First-principles data

amorphous Al3O3N, reaction Al-O + NH3 → Al-NH2 + H-O of one molecule with one Al-O bond, at one 1.98 Å bond picked as typical, with the attacked Al bonded to 3 O and 2 N, and the leaving O to 3 Al at angles of 88° and 123° to the bond by rev-vdW-DF2 on r2SCAN+rVV10 geometries (remark: barely checked against measurements; a learned potential made the glass; other bonds change too; probably about 0.2 eV too low, to judge by coupled cluster on molecules; the search is unsure in glasses with a metal; next to no barrier is left with zero-point energy) -> activation energy E_a from the lowest-energy pre-reaction state at the bond 0.04 eV
SiO₂(101) surface (α-cristobalite) bearing 4.9 OH/nm² as single silanols, reaction O-Co(iPr-amd)* + NH3 → O-Co(NH2)* + HiPr-amd (co-reactant's ligand exchange; following O-H* + Co(iPr-amd)2 → O-Co(iPr-amd)* + HiPr-amd; the grafted Co is bonded to one O and one OH of the surface; iPr-amd = N,N'-diisopropylacetamidinato), A = 1.63 nm² per surface cell by ωB97M-V//r2SCAN+rVV10 (remark: r2SCAN+rVV10 missed its lab check on barriers; a barrierless path may exist; the reference surface isn't in its lowest form; the reference surface relaxed to a lower form) -> E_a (relative to the adsorbed state) 0.79 eV, saddle-point energy relative to the separated reactants -0.14 eV, reverse barrier from the adsorbed products 0.35 eV, ΔE‡_overall, largest rise from any state to a subsequent one, desorption step included 2.18 eV
Si(100)-(2×1), with one F on each dimer atom, etch step Cl(g) → Cl (on its neighbour Si), with none of the surface's bonds parted (the first reaction of Cl• near the Si-Si back bond of (*Si)2SiF2; once the site has reacted with 1 F2), 1.18 nm² cell by r2SCAN+rVV10 (remark: this method missed its lab check on barriers; a barrierless path may exist; a lower path may exist; another bond may react more easily; its electronic state is in doubt; semilocal DFT tends to lower or remove radicals' barriers; the etchant has already bound at the start; the path was followed in a higher electronic state; the saddle may be that of another motion) -> E_a from the initial state of the path 0.23 eV
otherwise clean Ge(001)-(2×1) surface, reaction PHC(CH3)3* → PC(CH3)3* + H* (decomposition of an adsorbed fragment; the group's H moves to a surface Ge atom that is three or more bonds from its site, and its P atom bonds to a surface Ge atom that is two bonds from its site) at the two atoms of one dimer (Ge-PHC(CH3)3 and Ge-H), A = 2.56 nm² per surface cell by RPBE//r2SCAN+rVV10 (remark: r2SCAN+rVV10 missed its lab check on barriers) -> activation energy 1.14 eV, activation energy for the back reaction 0.79 eV